r2SCAN predicts that the (010) surface of TiTaPtAl3 (space group Amm2) (11.6 Å film) has a mean distance to the nearest neighbour of 2.705 Å, a distance between the film's outermost nuclei of 9.839 Å and a shortest distance between two atoms of 2.621 Å.
r2SCAN predicts that a (11-20) slab of hexagonal Nb4B2SnS (space group P-6m2) (4.9 Å thick film) has a mean distance to the nearest neighbour of 2.316 Å, a distance between the film's outermost nuclei of 3.909 Å and a shortest distance between two atoms of 2.179 Å.
PBEsol gives a (10-10)-cut slab of La3Pt2NiSn3 (≈13-Å-thick layer with the outermost La substituted by Lu, indices in the ordered crystal's lattice basis) a mean distance to the nearest neighbour of 2.810 Å, a height between the outermost atoms of 11.12 Å and a distance from a replaced site to the nearest atom of the rest of the film of 2.786 Å.
r2SCAN gives the (11-20) surface of La2AsBi (space group R-3m) (8.9 Å film) a mean distance to the nearest neighbour of 3.021 Å, a distance between the film's outermost nuclei of 7.180 Å and a shortest distance between two atoms of 2.938 Å.
r2SCAN predicts that a (100) slab of tetragonal SrNi2P2 (space group I4/mmm) (11.7 Å thick film) has a mean distance to the nearest neighbour of 2.388 Å, a distance between the film's outermost nuclei of 9.978 Å and a shortest distance between two atoms of 2.154 Å.
r2SCAN predicts that a (110) slab of tetragonal Pt5Au (space group P4/mmm) (7.9 Å thick film) has a mean distance to the nearest neighbour of 2.740 Å, a distance between the film's outermost nuclei of 6.271 Å and a shortest distance between two atoms of 2.699 Å.
r2SCAN predicts that the (100) surface of TaMo (space group C2/m) (7.9 Å film) has a mean distance to the nearest neighbour of 2.654 Å, a distance between the film's outermost nuclei of 6.423 Å and a shortest distance between two atoms of 2.603 Å.
r2SCAN gives a (11-20) slab of hexagonal IrPd5 (space group P-6m2) (5.5 Å thick film) a mean distance to the nearest neighbour of 2.616 Å, a distance between the film's outermost nuclei of 4.112 Å and a shortest distance between two atoms of 2.471 Å.
r2SCAN predicts that the (100) surface of Ta2NbW2Mo4 (space group C2/m) (12.8 Å film) has a mean distance to the nearest neighbour of 2.687 Å, a distance between the film's outermost nuclei of 11.82 Å and a shortest distance between two atoms of 2.541 Å.
HSE06 gives the (11-20) surface of CsBr (space group P63/mmc) (12.4 Å film) a mean distance to the nearest neighbour of 3.550 Å, a distance between the film's outermost nuclei of 9.829 Å and a shortest distance between two atoms of 3.444 Å.
r2SCAN gives a (110) slab of tetragonal Y5PtZn4 (space group P4/mmm) (10.0 Å thick film) a mean distance to the nearest neighbour of 2.958 Å, a distance between the film's outermost nuclei of 7.562 Å and a shortest distance between two atoms of 2.836 Å.
HSE06 gives a (001) slab of monoclinic InGaTe3 (space group P21/c) (5.5 Å thick film) a mean distance to the nearest neighbour of 2.633 Å, a distance between the film's outermost nuclei of 5.385 Å and a shortest distance between two atoms of 2.564 Å.
HSE06 gives a (100) slab of tetragonal Cs2TeCl4Br2 (space group I4/mmm) (11.3 Å thick film) a mean distance to the nearest neighbour of 2.830 Å, a distance between the film's outermost nuclei of 11.25 Å and a shortest distance between two atoms of 2.498 Å.
HSE06 predicts that a (010) slab of monoclinic Ga3AlSeTe5 (space group Cm) (6.2 Å thick film) has a mean distance to the nearest neighbour of 2.482 Å, a distance between the film's outermost nuclei of 6.420 Å and a shortest distance between two atoms of 2.335 Å.
r2SCAN predicts that the (110) surface of HgSnBi2 (space group Fm-3m) (10.8 Å film) has a mean distance to the nearest neighbour of 3.198 Å, a distance between the film's outermost nuclei of 9.814 Å and a shortest distance between two atoms of 3.103 Å.
r2SCAN predicts that a (100) slab of monoclinic Sc2Cu2Zn3 (space group C2/m) (12.5 Å thick film) has a mean distance to the nearest neighbour of 2.512 Å, a distance between the film's outermost nuclei of 10.56 Å and a shortest distance between two atoms of 2.454 Å.